First-principles data

crystal, system, theory, remark, O K-edge onset energy (σ = 0.25 Mb) [eV], O K-edge absorption centroid position in the 528–548 eV window [eV], energy position of peak 1 of 3 in the O K-edge X-ray absorption near-edge structure [eV], "E_peak (O K-edge XAS, 2nd of 3 peaks) [eV]", energy position of peak 3 of 3 in the O K-edge absorption spectrum [eV]
amorphous form of InGaZnO4, "O atom (neighbours Ga at 1.84 Å (which has 4 O), Zn at 1.93 Å (4 O), Zn at 2.05 Å (4 O); 2.95 Å from the defect) at an O vacancy (charge 0; the missing O was bonded to 1 Ga and 3 Zn; nearest metals Zn at 1.7 Å, Zn at 1.8 Å, Ga at 1.8 Å, Zn at 2.6 Å and In at 3.4 Å), convolved with a 1 eV broadening function, energies calibrated on the observed peak of ZnO", r2SCAN with half a core hole, such values missed their lab check; a learned potential made the glass, 532.25, 538.60, 534.6, 536.3, 543.7